Computed values

orthorhombic LuScPd2 in No. 71 by HSE06 hybrid DFT → calculated E_gap 0.0 eV
triclinic CuI3 in No. 2, neutral I-on-Cu antisite defect, simulation box of 32 atoms by r2SCAN meta-GGA → mean radial displacement of the defect's first coordination shell (positive outward) 0.480 angstrom, displacement d_max of the most displaced host atom 1.011 angstrom
cubic WFe4Al in No. 216, Sn replacing Al, substituted fraction x = 1/4 by v2-sregTM → mean density of states in a window of roughly ±0.4 eV centred on E_F 0.838 states/eV per atom, spin polarization around the Fermi energy -6.48 %, total magnetization of the cell 25.93 μ_B, largest on-site spin moment 1.827 μ_B
orthorhombic MgB4 in No. 62 by HSEsol → calculated E_gap 0.7 eV
UNi2Sn in Fm-3m, (110) surface, 6.8 Å film by DFT-LDA → net magnetization 0.4 μB/atom
LaAgCu in C2/m by DFT (PBEsol) → cell volume per atom 21 A^3/atom
cubic TiRh3 in No. 221, Ag replacing Rh, substituted fraction x = 1/24 by DFT (PBEsol) → substitutional energy 1.0 eV
ilmenite NiTiO3 in No. 148, (11-20) face, 10.0 Å thin film by r2SCAN+rVV10 (remark: not the ground state) → largest on-site spin moment 1.672 μ_B